Calculated properties

- InGaZnO4 in the amorphous phase, O atom (neighbours Zn at 2.06 Å (which has 4 O), In at 2.08 Å (5 O), In at 2.16 Å (6 O), In at 2.41 Å (6 O)), melt-quench model no. 1, without defects, 1 eV smearing, energy calibration from the experimental ZnO peak position: LAK with a full core hole on r²SCAN geometries (remark: not checked against measurements; a learned potential made the glass) peak absorption cross section at the oxygen K edge (1st peak out of 2) 1.03 Mb, O K-edge XAS intensity at the top of peak 2 of 2 (as a cross section) 0.73 Mb
- reaction Ru(EtCp)(dmpd)* → Ru(CH3C(CH)CHC(CH2)CH3)(EtCp)* + H* on Ru(0001) precovered with 5.0 O per nm², 1.59 nm² cell, dmpd: 2,4-dimethylpentadienyl: harmonic transition-state theory on optB88-vdW//rev-vdW-DF2 (remark: the same calculation in rev-vdW-DF2 missed its lab check on clean surfaces' barriers; any barrier to entering the layer is left out; may be too fast, as any rise to the separated fragments isn't counted) log10 γ (reaction probability per gas-phase collision with the surface, no blocking by the layer, 300 °C) 0.0
- hydroxylated (-111) surface of monoclinic HfO2 with 2.3 terminal and 2.3 bridging OH groups per nm², reacted HBr (split into Br (on Hf) and H (on O)), 0.76 nm⁻² coverage: r²SCAN on r²SCAN+rVV10 geometries (remark: other products may be lower) change in the vacuum energy level from the adsorbate-free to the adsorbate-covered surface 0.23 eV
- (101) face of alpha-cristobalite SiO2 carrying 4.9 hydroxyls per square nanometre as single silanols, N atom (in C2H7NSi; bonded to 2 C and Si; accepting an H bond from O) of the adsorbed product of the step O-SiH(NMe2)2* + H → O-SiH(NMe2)* + HNMe2 (earlier: SiH(NMe2)3 binds at O-H and loses NMe2 as HNMe2), 0.61 nm⁻² coverage: PBEsol ΔSCF on r²SCAN+rVV10 geometries (remark: its lab check passed, but had no case like this; the product may have lower forms) N 1s core-electron binding energy (CEBE) from the adsorbate-free substrate's vacuum level on a scale anchored to one measured line 404.95 eV
- Ge(100) (clean, p(2×2), buckled dimers), etch step SF4(g) → F (on 1 Ge) + SF3 (on 1 Ge) (SF4 breaking its S-F bond), A_cell = 1.28 nm²: HSE06-D3(BJ)//r²SCAN+rVV10 (remark: its k-points omit Γ, so the gap may be too wide) calculated HOMO–LUMO gap of the thin slab before the step, including surface states 0.75 eV, E_HOMO − E_vac of the slab before reaction -5.09 eV, lowest unoccupied level of the slab relative to the vacuum level before reaction -4.34 eV, calculated bandgap of the thin slab with surface states in the adsorbed-product configuration 0.99 eV
- β-Ga2O3 (C2/m), N on O's site, charge 0, spin 1/2, on the O site with 3 Ga at a mean 1.87 Å, about Cs symmetry, nucleus: O with 3 Ga at 1.85 to 1.96 Å, 2.68 Å from the atom with the most spin: PBEsol on HSE06 geometries ¹⁷O hyperfine coupling (Axx + Ayy + Azz)/3 -17.6 MHz, uniaxial hyperfine constant b of the oxygen-17 nucleus (A∥ = a + 2b) -13.3 MHz, e²qQ/h for ¹⁷O 5.04 MHz, ∫(ρ↑ − ρ↓) dV over the atom's Voronoi cell 0.081 electrons
- gaseous GaMe3(SMe2)⁻, doublet, in loosely held pieces, anion of: (dimethyl sulfide)trimethylgallium: ωB97X-D3(BJ) shortest Ga–C interatomic distance 2.023 angstrom, distance between Ga and S 2.346 angstrom
- Os2Al3-structured Ru2Al3(110) dosed with 7.7 O atoms per nm² at random positions and annealed, mean of 2 realizations, slab cross-section 155 Å²: PBEsol + Boltzmann transport (remark: the same calculation in r2SCAN missed its lab check on pure metals) degree of diffuse electron scattering, 1 - p (0 when purely specular) 0.777, thickness-normalized surface resistivity contribution, Δρ·t per surface, thick film, current-direction average 38.49 μΩ cm nm, surface-scattering contribution to the resistivity–thickness product per surface, thick-film limit, current along [1-10] 25.76 μΩ cm nm, surface-scattering contribution to the resistivity–thickness product per surface, thick-film limit, current along [001] 51.22 μΩ cm nm
- HfO2/SiO2 on strained Si0.75Ge0.25(001) with the in-plane lattice constant of Si, mean line of the regular Si atoms inside the amorphous SiO2 on the channel's lower face in a stack: PBEsol ΔSCF on HSE06 geometries (remark: one small model of the interface; the alloy is an ordered stand-in; the frozen core made Si's shifts 12% too large in test molecules; includes this model's interface dipole) silicon 2p binding energy minus its average over the interior of the Si0.75Ge0.25 3.61 eV
- β-phase Si3N4(0001) covered by 6.0 OH and 6.0 NH per nm², (2,4-dimethylpentadienyl)(ethylcyclopentadienyl)ruthenium adsorbed, in-plane cell area 1.50 nm²: transition-state theory on r²SCAN+rVV10 (remark: not checked against measurements; the slab has a lower form) Arrhenius activation energy Ea,des for desorption of the intact molecule, T = 250 °C 0.88 eV, log10 of the pre-exponential for desorption of the adsorbed molecule without reaction, in s⁻¹, at 250 °C 18.0, log10(k_des/s⁻¹) for molecular desorption at 150 °C 7.4, log10(k_des/s⁻¹) for molecular desorption at 250 °C 9.5, log10(k_des/s⁻¹) for molecular desorption at 350 °C 10.8, log10(k_des/s⁻¹) for molecular desorption at 450 °C 11.8
- AlN(11-20) (clean surface), reaction GaCl(g) → GaCl* (adsorption of a growth species), A_cell = 1.07 nm²: r²SCAN+rVV10 (remark: charges from the smooth valence density) Bader charge of the adsorbed Ga atom 0.54 e, Bader charge of the adsorbed Cl atom -0.74 e
- TaCl5 + HI → TaCl4I + HCl (gas-phase protonolysis): transition-state theory with Eckart tunneling on PBE0-D3(BJ)//ωB97X-D3(BJ) (remark: the same calculation in ωB97M-V missed its lab check on rates) log10 k at 100 °C (high-pressure limit, k in cm³ molecule⁻¹ s⁻¹) -15.6, log10 k at 200 °C (high-pressure limit, k in cm³ molecule⁻¹ s⁻¹) -15.1, log10 k at 300 °C (high-pressure limit, k in cm³ molecule⁻¹ s⁻¹) -14.7, log10 k at 400 °C (high-pressure limit, k in cm³ molecule⁻¹ s⁻¹) -14.4
- Si, substitutional Sb atom next to the N interstitial, charge 0, Cs symmetry, local vibrational mode: the highest of 3: r2SCAN mode kinetic energy fraction on the defect N 0.80, fraction of the mode's kinetic energy on a Si atom 1.71 Å from the defect's N atom 0.09, fraction of the mode's kinetic energy on a Si atom 1.74 Å from the defect's N atom 0.09, fraction of the mode's kinetic energy on a Si atom 1.79 Å from the defect's N atom 0.03, angular deviation from ⟨111⟩ of the motion of the nitrogen atom in the defect 5 deg
- a-In-Ga-Zn-O (In:Ga:Zn = 4:1:1) containing an H_i defect, sample average: DD-PBE0 + transition-state theory with r²SCAN prefactors (remark: a learned potential made the glass; the activation energy is too high, to judge by measurements) log10 D (cm²/s) at 100 °C, EF at the CBM, with trapping in charge state -1 -19.6, log10 D (cm²/s) at 200 °C, EF at the CBM, with trapping in charge state -1 -15.8, log10 D (cm²/s) at 300 °C, EF at the CBM, with trapping in charge state -1 -13.2, log10 D (cm²/s) at 400 °C, EF at the CBM, with trapping in charge state -1 -11.4
- the gas-phase dissociative electron attachment e⁻ + Mo(allyl)2 → Mo(allyl)⁻ + allyl: r²SCAN-D4//ωB97X-D3(BJ) (remark: not checked against measurements; a ground state's spin is unsure) thermodynamic threshold (T = 0 K) 2.37 eV
- the aqueous conversion of [HfCl(OH)3(H2O)2] (distorted octahedral, singlet) to [HfCl(OH)3(H2O)3] (capped octahedral, singlet), balanced by liquid water: LC-ωPBE-D3(BJ)/SMD//B3LYP-D4 with no outer waters (remark: not checked against measurements) ΔG°(25 °C) 31.3 kJ/mol
- magnesium- and hafnium-codoped wurtzite AlN, with 8.33% and 8.33% of cation sites occupied, respectively, film orientation (0001), +1% biaxial strain, Al40Mg4Hf4N48 simulation cell, one quasi-random structure: LDA (remark: the same calculation in r2SCAN+rVV10 missed its lab check) ε∞ (E ⊥ c) 4.82, high-frequency dielectric constant parallel to the c axis 5.11
- ζ-Nb2O5, Ta interstitial: r²SCAN with HSE06 band edges (remark: a lower state may be missing; a charge may not be stable; a further charge may be stable; the guest may have taken a host atom's site) lowest thermodynamically stable charge state 1 e
- an isolated pair of neutral Ar and Pd atoms, lowest electronic state found: scalar-relativistic r²SCAN energy of the highest occupied orbital at an internuclear distance of 0.25 Å -6.73 eV, energy of the highest occupied orbital at an internuclear distance of 0.3 Å -5.89 eV, energy of the highest occupied orbital at an internuclear distance of 0.35 Å -6.80 eV, energy of the highest occupied orbital at an internuclear distance of 0.4 Å -5.06 eV, energy of the highest occupied orbital at an internuclear distance of 0.45 Å -3.89 eV, energy of the highest occupied orbital at an internuclear distance of 0.5 Å -3.33 eV
- Al(CH3)3I adsorbed on the Mo (111) facet: RPBE//rev-vdW-DF2 (remark: the same calculation in rev-vdW-DF2 missed its lab check) ΔEf [Al(s), CH4(g), HI(g), H2(g) reference] 0.03 eV
- gaseous Ca(OtBu)2: PBE0-D3(BJ) distance from the central Ca to the ligand O atom 2.024 angstrom, IAO atomic charge at the Ca centre 1.90 e, Q_Bader of the central Ca 1.63 e
- amorphous 3:1:2 indium-gallium-zinc oxide, O atom (neighbours Ga at 1.83 Å (which has 4 O), Zn at 1.98 Å (4 O), In at 2.16 Å (5 O), In at 2.57 Å (5 O); 3.87 Å from the defect) at an O vacancy (charge +2; the missing O was bonded to 3 In and 1 Zn; nearest metals Zn at 1.9 Å, In at 2.3 Å, In at 2.4 Å, In at 2.6 Å and In at 3.4 Å), 1 eV broadening, energies calibrated against the measured ZnO peak: LAK with a full core hole on r²SCAN geometries (remark: not checked against measurements; a learned potential made the glass; includes a lasting rearrangement of the glass) peak absorption cross section at the oxygen K edge (1st peak out of 3) 0.88 Mb, O K-edge XAS intensity at the top of peak 2 of 3 (as a cross section) 0.85 Mb, maximum cross-section of the 3rd of 3 peaks in the O K-edge absorption spectrum 0.57 Mb
- interstitially incorporated Li in amorphous Zr2Al2O7, net charge 0, mean of the cells: DD-PBE0 on r²SCAN geometries (remark: not checked against measurements; a learned potential made the glass; a lower path may be missing; charge or spin leaves the guest in some cells) barrier for 10 Å migration out of its deepest site 1.87 eV
- cubic Sc2O3 (Ia-3), H interstitial, charge +1, atom: Sc with 6 O at 2.06 to 2.20 Å and 1 H at 2.15 Å, 2.1 Å from the defect: HSE06 ΔSCF on r²SCAN geometries (remark: such values missed their lab check, which had only other elements) Sc 2p BE shift referenced to the same crystallographic site in the pristine host 0.28 eV, Sc 2p core-level binding energy shift relative to the average over Sc sites in the perfect crystal 0.25 eV